crystal	symmetry	system	theory	remark	result
BLaPt2	P6222, No. 180	r2SCAN structure	r2SCAN with spin–orbit coupling + Boltzmann transport with a constant relaxation time	the same calculation in r2SCAN missed its lab check on Hall coefficients for a constant mean free path; a component's sign depends on the scattering that is assumed	ordinary low-field Hall coefficient R_H for B ∥ a at 295 K (negative for electrons) -2.08 ×10⁻¹⁰ m³/C; ordinary weak-field Hall coefficient at 295 K with the field along the c axis (negative for electron-like carriers) -26.7 ×10⁻¹⁰ m³/C; ordinary R_H at 295 K (low-field limit, directional average, negative if electron-like) -10.3 ×10⁻¹⁰ m³/C
the reaction CCO* → C2* + O* on Cu(111)	-	-	optB88-vdW//rev-vdW-DF2	not checked against measurements	Δ_rE for separately adsorbed species 1.55 eV
interstitial H in the SiO2/Si(110) interface region	-	0.1 Å into the Si from interface 2, bonded to 2 Si at charge +1, bonded to 1 Si at charge -1	HISS	one site in one model; a metastable level in HSE06; its depth differs with its charge; the same calculation in HSE06 missed its lab check	E_t − E_v (+1/0), Si 1.17 eV
hydrogenated amorphous silicon carbonitride (SiCN:H) with 21% H (modelled as Si46N32C26H28)	-	reaction Si-N + NH3 → Si-NH2 + H-N of one molecule with one Si-N bond, at one 1.81 Å bond picked as typical, with the attacked Si bonded to 3 N and 1 C, and the leaving N to 3 Si at angles of 113° and 121° to the bond	PBE0-D3(BJ) on r2SCAN+rVV10 geometries	the same calculation in r2SCAN+rVV10 missed its lab check on reaction energies; the glass is a bond-switching model; other bonds change too; this glass's gap and easiest reactions may be those of defects	energy change on reaction, starting from the free gas and the gas-free glass (negative when favoured) 1.49 eV
non-crystalline HfO2 with 6.7 surface OH groups per square nanometer	-	reaction butanal → C4H7O* + H* (as an enolate), 1.19 nm² cell, gas at 10 Pa	transition-state theory on r2SCAN+rVV10	this method missed its lab check on sticking probabilities; one patch of a glass that a learned potential made	Arrhenius parameter E_a for the rate constant from the adsorbed state at 250 °C 0.75 eV; log10 of the frequency factor for reaction of the adsorbed molecule in s⁻¹ at 250 °C 12.6; log10 of the first-order rate constant for reaction of the adsorbed species, in s⁻¹, at 250 °C 5.4; log k_b (base 10, backward reaction, s⁻¹) at 250 °C 7.2; log10(r_fwd / s⁻¹) per site at 250 °C, reverse reaction neglected 2.7
clean (100) surface of TiN	-	reaction RuCp2 → C10H9Ru* + H* (by C-H scission, on the surface's metal atoms; RuCp2 = bis(cyclopentadienyl)ruthenium) at a full inhibitor layer of aniline (bound by aniline → C6H6N* + ½ H2; 4.5 per nm²), 1.78 nm² cell	rev-vdW-DF2//r2SCAN+rVV10	not checked against measurements; from a constrained structure, not a true saddle	transition-state level, with the zero of energy at the separated reactants 3.42 eV; inhibitor-induced shift in transition-state energy (inhibited minus uninhibited surface, each at its best site) 2.59 eV
wurtzite AlN co-doped with Ca (8.33% of cation sites) and Hf (8.33% of cation sites)	-	(0001) film at +3% biaxial strain, one quasi-random Al40Ca4Hf4N48 cell, single domain	r2SCAN+rVV10	not checked against measurements	piezoelectric stress coefficient e33 2.52 C/m2; piezoelectric stress coefficient e31 -0.50 C/m2; piezoelectric stress coefficient e15 -0.14 C/m2; e31,f -1.79 C/m2
gaseous YCl2I	-	name: dichloroiodoyttrium	ωB97M-V//ωB97X-D3(BJ)	not checked against measurements; probably a little low, as the bonds to iodine come out too short	VEA 1.43 eV; VDE of the anion 1.68 eV
ferroelectric LiO3Ta	R3c, No. 161	Mo substitutional on Li, in the growth that favours it most, with chemical potentials relative to the elements of 0 eV for Mo and -2.26 eV for Li	r2SCAN with HSE06 band edges	not checked against measurements	charge-state +3 formation energy (E_F at the VB maximum) -9.49 eV; charge-state +2 formation energy (E_F at the VB maximum) -6.37 eV; charge-state +1 formation energy (E_F at the VB maximum) -2.17 eV; charge-state 0 formation energy (E_F at the VB maximum) 2.30 eV; charge-state -1 formation energy (E_F at the VB maximum) 6.65 eV
non-crystalline SiO2 with 4.1 surface OH groups per square nanometer	-	reaction O-H* + AlMe3 → O-AlMe2* + CH4 (AlMe3 = trimethylaluminium), 1.45 nm² cell, gas at 10 Pa	transition-state theory on optB88-vdW//r2SCAN+rVV10	not checked against measurements; one patch of a glass that a learned potential made; the slab has a lower form	E_a for desorption of the gaseous product (Arrhenius, 250 °C) 0.19 eV; log10[k_des(product) (s⁻¹)] at 250 °C 11.1
α-AlF3(01-12) at its fivefold site	-	reaction AlBr* + F* + SiBr4(g) → AlBr2* + SiFBr3(g) at a top Al atom (originally bonded to 5 F), 1.92 nm² cell	rev-vdW-DF2//r2SCAN+rVV10	not checked against measurements; a state may be metastable	energy of reaction for ligand uptake 0.13 eV
aqueous cleavage of the Si-O bond of Si(CH3)(OH)2-OSiH3 (a cluster model of a low-k organosilicate) by NH2OH (by its O)	-	3 further explicit waters, etchant at 1 mol/L, associative path	ωB97M-V/SMD//B3LYP-D4	this method missed its lab check	gas-phase electronic component of the free-energy barrier at 25 °C 62.2 kJ/mol; ΔΔG‡_solv (continuum model, 25 °C) -31.0 kJ/mol; ΔZPVE term in ΔG‡ (25 °C) 11.1 kJ/mol; thermal correction to ΔH‡ at 25 °C (ZPE not included) -3.9 kJ/mol; entropy term (-TΔS) of the free energy barrier at 25 °C 60.5 kJ/mol
gaseous MoHF	-	name: fluorohydridomolybdenum	B2GP-PLYP-D3(BJ)//ωB97X-D3(BJ)	not checked against measurements	VIE 8.60 eV; adiabatic ionisation energy 8.52 eV; electron affinity E(optimized neutral) − E(optimized anion) 1.22 eV; VDE of the anion 2.10 eV
gaseous AlCl(NHtBu)⁻	-	singlet, anion of: (tert-butylamido)chloroaluminium	ωB97X-D3(BJ)	-	Hirshfeld charge q(Al) -0.15 e; Hirshfeld charge q(Cl) -0.45 e; Hirshfeld charge on the tert-butylamido ligand -0.41 e
4H-SiC	P63mc	Te on C's site, 4H polytype, quasi-cubic (k) C site, charge +2, no free-carrier scattering, 1e20 defects/cm³, averaged over directions	r2SCAN + T-matrix and Boltzmann transport	this method missed its lab check on dopants that give free carriers; the defect's scattering is probably a little low	lattice thermal conductivity reduction at 300 K 67 %; thermal resistivity increment ΔW (300 K) 4.8 m K/kW
substitutional W on one Si site 1.5 Å below the Si-terminated IrSi(011) surface	-	axes b < a < c	r2SCAN+rVV10 on rescaled rev-vdW-DF2 geometries	the same calculation in rev-vdW-DF2 missed its lab check on pure metals; a whole plane shifted sideways, so it may depend on the slab's size	substitutional formation energy E_form (W supplied by solid tungsten, Si removed to solid silicon) 2.28 eV
clean Mo(110)	-	reaction [C4H9O3P]H* + MoO2Cl2 → [C4H9O3P]MoOCl2(OH)* at a full inhibitor layer of butylphosphonic acid (bound by BuPO3H2 → PC4H10O3* + ½ H2; 5.9 per nm²), 1.54 nm² cell, gas at 10 Pa	transition-state theory on rev-vdW-DF2//r2SCAN+rVV10	not checked against measurements; a higher saddle may lie on the way; the adsorbed precursor is ionized, so this holds only at about one per cell; with estimated vibrations	base-10 logarithm of the per-site net rate in s⁻¹ at 250 °C, assuming no competing reactions -25.2; base-10 logarithm of the per-site net rate in s⁻¹ at 400 °C, assuming no competing reactions -19.9; base-10 logarithm of the per-site net rate in s⁻¹ at 550 °C, assuming no competing reactions -16.4
organosilica glass (SiCOH) with Si:CH3 = 3:2 (model composition Si27C18O45H54)	-	reaction Si-O + H2S → Si-SH + H-O of one molecule with one Si-O bond, at one 1.63 Å bond picked for a low transition state, with the attacked Si bonded to 3 O and 1 C, and the leaving O to 2 Si at an angle of 140° to the bond	transition-state theory on r2SCAN+rVV10	not checked against measurements; the glass is a bond-switching model; rough, as the saddle's unstable mode wasn't resolved; no tunnelling or back reaction	log₁₀ A (pre-exponential factor A in s⁻¹, with zero-point correction, 900 °C) 10.8
H_i in a-In-Ga-Zn-O (In:Ga:Zn = 1:1:2)	-	162-atom sample no. 7, Fermi level at the conduction band minimum, against ½H2	r2SCAN meta-GGA	a learned potential made the glass; not checked against measurements; includes a lasting rearrangement of the glass	lowest formation energy over all sites for a hydroxyl next to two trapped electrons at charge -1 0.30 eV
tetragonal (P42/nmc) Hf0.5Zr0.5O2 with Mg on 3.12% of the cation sites and compensating vacancies on 1.56% of the O sites	-	clamped to the polar phase's (111) plane at +3% biaxial strain, in its own lowest orientation, one quasi-random Zr16Hf15MgO63 cell	r2SCAN meta-GGA	the same calculation in r2SCAN+rVV10 missed its lab check; the tetragonal cell is distorted, and is tetragonal only on average	one third of the trace of the static dielectric tensor at fixed strain 37.5; static ε_zz at fixed strain, z along the film normal and the fourfold axis at about 55° to z 29.4; smallest principal value of ε_r^S (static) 19.3; intermediate principal value of the clamped static dielectric tensor 37.3; highest principal static relative permittivity at constant strain 55.9
(31-42) boundary between twin-related grains of close-packed hexagonal Os	-	-	r2SCAN meta-GGA	this method missed its lab check	E_GB 2.588 J m⁻²; interface excess volume per area 0.34 Å
a shorted capacitor of wurtzite GaN (0001) between C-ended TiC(111) electrodes	-	8 cation planes thick, rock-salt TiC strained to fit the film, single domain	r2SCAN+rVV10	not checked against measurements	lower principal value of the electrode's lattice-mismatch strain when fitted to the film (positive if stretched) 4.2 %; first principal strain ε_1 of the electrode lattice-matched to the film (tension positive) 4.2 %
wurtzite AlN co-doped with Be (8.33% of cation sites) and Si (8.33% of cation sites)	-	stress-free, one quasi-random Al40Be4Si4N48 cell	r2SCAN+rVV10	not checked against measurements	unit-cell dimension a 3.071 Å; c 4.922 Å
amorphous Si3N4 film surface with NH2 and NH site densities of 4.3 and 4.3 nm⁻², respectively	-	reaction [CHO2]* + HfCl4 → Cl* + [CHO2]HfCl3 at a full inhibitor layer of HCOOH (bound by HCOOH + NH2* → CHO2* + NH3; 4.3 per nm²), less one molecule per cell,, 1.16 nm² cell, gas at 10 Pa	transition-state theory on rev-vdW-DF2//r2SCAN+rVV10	not checked against measurements; an unconfirmed saddle; its edge-sharing tetrahedra may be unusually reactive; one patch of a glass that a learned potential made; the slab has a lower form; with estimated vibrations	Arrhenius parameter E_a for the rate constant from the adsorbed state at 250 °C 1.25 eV; log10 of the first-order rate constant for reaction of the adsorbed species, in s⁻¹, at 250 °C 1.1; log k_b (base 10, backward reaction, s⁻¹) at 250 °C 7.4; log10 of the fraction of impinging molecules that react at 250 °C -4.1
Si-O bond breaking by H2SO4 in the water-solvated Si(CH3)3-OSiH3 cluster model of a low-permittivity organosilicate	-	3 further explicit waters, etchant at 1 mol/L, its parts already together, direct path with no adduct	PBE0-D3(BJ)/SMD//B3LYP-D4	this method missed its lab check	Gibbs free energy of activation ΔG‡ at 25 °C for the greatest climb from the reactants or any previously reached minimum 98.7 kJ/mol; log10 of the pseudo-first-order Eyring rate constant per bond in s⁻¹ at 25 °C and 1 mol/L preassociated etchant -4.5
dissociation of adsorbed Mo(NH)Cl into adsorbed Mo(NH) and Cl on Mo/N-terminated β-Mo2N(001)	-	-	rev-vdW-DF2	-	breaking Mo-Cl bond distance at the TS 3.03 Å; magnitude of the imaginary frequency at the transition state in the rigid-slab approximation 43 cm⁻¹; net atomic Bader charges summed over the adsorbate in the transition state -0.85 e; zero-point energy contribution to the forward activation barrier -0.01 eV
Si	-	Al–vacancy pair, net spin 2 μB at charge -1 and 1 μB at charge -2	HISS	the spin is unsure; it has rearranged away from the named sites; this method missed its lab check	E(−2/−1) - E_VBM 1.20 eV; E_CBM - E(−2/−1) 0.22 eV
ligand loss from adsorbed Ru(cyclo[C(CH2CH2)CHCHCHCHCH])(chd) to give Ru(chd)* and cyclo[C(CH2CH2)CHCHCHCHCH]* on Ru(10-15)	-	chd: 1,3-cyclohexadiene	r2SCAN+rVV10//rev-vdW-DF2	the same calculation in rev-vdW-DF2 missed its lab check; a bond is so stretched that an adsorbate may be little more than its pieces; no saddle, and the path may rise further	E_a along the proposed path (from the adsorbed reactant) 0.01 eV
non-crystalline Al2O3 with 7.2 surface OH groups per square nanometer	-	MoO2Cl2 adsorbed on a full inhibitor layer of pyrrole (bound by pyrrole + OH* → C4H4N* + H2O; 2.7 per nm²), 1.11 nm² cell	r2SCAN+rVV10	one patch of a glass that a learned potential made; the slab has a lower form	shortest O–H distance between the molecule and the surface (O in the molecule, H in the surface) 1.92 Å; shortest O–Al distance between the molecule and the surface (O in the molecule, Al in the surface) 1.95 Å; precursor Mo height above the top non-hydrogen atom of the undisturbed layer -0.3 Å; total Bader charge of the adsorbed molecule -0.20 e
the reaction Rh(acac)(cod)* + H* → Rh(cod)* + Hacac* on Rh(111)	-	Hacac: acetylacetone (enol), acac: acetylacetonate, cod: 1,5-cyclooctadiene	harmonic transition-state theory on optB88-vdW//rev-vdW-DF2	the same calculation in rev-vdW-DF2 missed its lab check on barriers; the path may rise further; a lower path, on which other bonds change too, may exist; only an estimate, as no saddle converged	log10(k_f/s⁻¹) at 200 °C, per site at unit coverages -1.1; log10(k_f/s⁻¹) at 300 °C, per site at unit coverages 1.7; log10(k_f/s⁻¹) at 400 °C, per site at unit coverages 3.7; lg(k_rev/s⁻¹) at 300 °C, site-normalised, unit coverages 3.1
gaseous BeH2	-	name: beryllium dihydride	ωB97M-V without VV10//ωB97X-D3(BJ)	not checked against measurements	static electronic polarizability (α_xx + α_yy + α_zz)/3 3.03 Å3
amorphous InGaZnO4 (cooled at 3 K/ps)	-	H on metal at interstitial H (charge -1)	LAK on r2SCAN geometries	such values missed their lab check, which had only other elements; a learned potential made the glass; most sites include a lasting rearrangement of the glass; most sites probably have a lower form	absolute ²H quadrupole coupling constant C_Q, averaged over 28 sites 0.055 MHz; lowest absolute value of C_Q(²H) across 28 sites 0.029 MHz; max. absolute ²H QCC (C_Q, 28 sites) 0.082 MHz; ²H C_Q magnitude std. dev. (1σ, 28 sites) 0.017 MHz; size of the quadrupole coupling C_Q of ²H (mean over the 6 sites where it's bonded to 1 Ga and 1 Zn) 0.066 MHz; size of the quadrupole coupling C_Q of ²H (mean over the 3 sites where it's bonded to 1 In and 1 Ga) 0.060 MHz